Compound; Symmetry; System; Functional; Remark; Result
(110) STi3 surface; No. 63; film thickness 9.4 Å; r2SCAN; -; "mean nearest-neighbour distance 2.450 angstrom; slab thickness between the outermost nuclei 8.360 angstrom; minimum interatomic distance 2.368 angstrom"
(100) CaMgSb surface; No. 139; film thickness 6.6 Å; r2SCAN; -; WF 3.59 eV
CaNi4Si6; No. 121; zinc incorporated on the silicon sublattice (Zn_Si) (8-fold site), 1 out of 18; PBEsol; -; near-Fermi-level density of states (DOS, window half-width ≈ 0.4 eV) 0.364 states/eV per atom
Al2As2In3N3; No. 8; neutral aluminum vacancy defect (Vac_Al) (3-fold site), 30-atom simulation cell; PBEsol; -; near-Fermi-level density of states (DOS, window half-width ≈ 0.4 eV) 0.259 states/eV per atom
AlAsGa6Sb6; No. 44; neutral aluminum on the antimony site (Al_Sb) (site 2 of 3), 28-atom cell, chemical potentials of the pure elements; r2SCAN; doubtful; defect formation enthalpy ΔHf 1.67 eV
Nb5PSi2; No. 69; -; PBEsol; -; near-Fermi-level density of states (DOS, window half-width ≈ 0.4 eV) 0.515 states/eV per atom
Al2CuNiRu2; No. 99; neutral aluminum vacancy defect (Vac_Al) (14-fold site), 24-atom simulation cell; r2SCAN; -; "average outward relaxation of the first-neighbor shell around the defect -0.062 angstrom; maximum host-atom displacement Δr_max 0.207 angstrom"
Br4Cu2Zn; No. 121; -; PBEsol; -; compression modulus 23 GPa
(100) Li2S4SiZn surface; No. 82; film thickness 8.3 Å; HISS; -; computed smallest direct gap 4.727 eV
Co3Ge2NiSi2Ti2; No. 5; -; HSE06; -; "near-Fermi-level density of states (DOS, window half-width ≈ 0.4 eV) 0.416 states/eV per atom; ΔH_mix relative to Ti2Co3NiSi4 (C222) and Ti2Co3NiGe4 (C222) 2.532 meV/atom"
AgPS4; No. 2; neutral sulfur vacancy defect (Vac_S) (site 2 of 4), 36-atom cell, chemical potentials of the pure elements; LDA; doubtful: it includes the strain energy of another functional's geometry; defect formation enthalpy ΔHf 1.17 eV
Al5CuNi4; No. 123; -; MACE-MPA-0 (machine-learned potential); -; "elastic stiffness coefficient c44 108.4 GPa; Poisson's ratio νH in the Hill approximation 0.329; polycrystalline longitudinal sound velocity 6.454 km s⁻¹; transverse acoustic velocity vT in polycrystalline form 3.262 km s⁻¹; Debye temperature from elastic constants 473.1 K"